DFT results

Formula, Space group, System, experiment, Method, Remark, Result
WMo₃N₄, P-6m2, -, -, DFT-LDA, -, a-axis length 2.825 Å; unit-cell parameter c 11.29 Å; mass per unit volume 11.23 g/cm³; avg. NN distance r_NN 2.135 Å; shortest W nearest-neighbour distance 2.117 Å; maximum first-shell bond length around tungsten 2.117 Å
SnGeO₄, Cmmm, -, -, GGA-PBEsol, -, a-axis length 6.456 Å; b-axis length 6.560 Å; unit-cell parameter c 3.054 Å; mass per unit volume 6.557 g/cm³; avg. NN distance r_NN 1.932 Å
Ti₃Nb₃C₄, P-3m1, under 10 GPa, -, r²SCAN, -, a-axis length 3.055 Å; unit-cell parameter c 15.11 Å; mass per unit volume 6.394 g/cm³; avg. NN distance r_NN 2.113 Å; shortest Ti nearest-neighbour distance 2.056 Å; maximum first-shell bond length around titanium 2.177 Å
Mg₁₀GeBi, C2, -, -, GGA-PBE, "doubtful: the k-mesh, or the interpolation on it, may be too coarse", a-axis length 10.99 Å; unit-cell parameter c 9.567 Å; cell angle beta (conventional cell) 107.9 °
Ga₂B₂N₃As, Pmm2, -, -, rVV10, -, a-axis length 3.102 Å; b-axis length 7.036 Å; unit-cell parameter c 5.429 Å; mass per unit volume 3.896 g/cm³; avg. NN distance r_NN 1.728 Å; shortest B nearest-neighbour distance 1.483 Å
KLi₂AuO₂, I4mm, under uniaxial strain of +1% in the [110] direction, -, GGA-PBE, -, a-axis length 3.949 Å; unit-cell parameter c 11.57 Å; mass per unit volume 5.191 g/cm³; avg. NN distance r_NN 2.125 Å; shortest O nearest-neighbour distance 2.018 Å; maximum first-shell bond length around oxygen 2.307 Å
Ag₂CuSn, P3m1, under 4 GPa, -, r²SCAN, -, a-axis length 3.023 Å; unit-cell parameter c 26.42 Å; mass per unit volume 9.482 g/cm³; avg. NN distance r_NN 2.717 Å; shortest Sn nearest-neighbour distance 2.714 Å; maximum first-shell bond length around tin 3.041 Å
Li₅NbO₅, C2/m, -, -, GGA-PBEsol, -, a-axis length 9.641 Å; b-axis length 4.007 Å; unit-cell parameter c 5.773 Å; mass per unit volume 3.264 g/cm³; avg. NN distance r_NN 1.954 Å; cell angle beta (conventional cell) 108.7 °
CdHgTe₂, P3m1, -, -, GGA-PBEsol, -, a-axis length 4.599 Å; unit-cell parameter c 22.63 Å; mass per unit volume 6.827 g/cm³; avg. NN distance r_NN 2.819 Å
GeBiSbTe₄, I-4m2, -, -, GGA-PBEsol, -, a-axis length 6.080 Å; unit-cell parameter c 11.92 Å; mass per unit volume 6.888 g/cm³; avg. NN distance r_NN 2.991 Å
YCrO₃, R-3c, "biaxial ε_∥ = -1%, (0001) plane", "unstrained YCrO3 (perovskite, Pnma): density = 5.746 g/cm³ (from unit-cell volume)", GGA-PBE, -, a-axis length 5.416 Å; unit-cell parameter c 12.95 Å; mass per unit volume 5.723 g/cm³; avg. NN distance r_NN 2.013 Å; shortest Y nearest-neighbour distance 2.209 Å; maximum first-shell bond length around yttrium 2.209 Å
Sn₂PtSe₆, P-3m1, under 6 GPa, -, PBE+D3(BJ), -, a-axis length 3.777 Å; unit-cell parameter c 15.38 Å; mass per unit volume 7.922 g/cm³; avg. NN distance r_NN 2.632 Å; shortest Se nearest-neighbour distance 2.510 Å; maximum first-shell bond length around selenium 2.693 Å